Computed values

According to HSE06@PBE, an ultrathin sheet of Si4H (H → Cl in the outermost H layer) has an electron affinity of 4.6 eV.